Computed values

| crystal | system | method | remark | result |
|---|---|---|---|---|
| vitreous Al3O3N | reaction Al-O + H2 → Al-H + H-O of one molecule with one Al-O bond, at one 1.78 Å bond picked for a low product, with the attacked Al bonded to 4 O and 1 N, and the leaving O to 3 Al at angles of 131° and 134° to the bond, in the product | r2SCAN+rVV10 | a learned potential made the glass; other bonds change too; the attacked bond doesn't fully break | net Bader charge of the aluminum atom under attack 2.49 e; q_Bader(leaving O) -1.54 e; Bader charge of the molecule's attacking hydrogen -0.78 e; Bader charge q(H) of the transferred atom 0.66 e |
| vitreous LaAlO3 | reaction Al-O + H2S → Al-SH + H-O of one molecule with one Al-O bond, product, representative 1.76 Å bond, attacked Al with 4 O neighbours, leaving O with 2 Al + 1 La neighbours at 120° and 134° to the bond | r2SCAN+rVV10 | a learned potential made the glass; other bonds change too; the molecule falls apart with no barrier; the attacked bond doesn't fully break | net Bader charge of the aluminum atom under attack 2.46 e; q_Bader(leaving O) -1.53 e; Bader charge of the molecule-derived S -0.71 e; Bader charge q(H) of the transferred atom 0.65 e |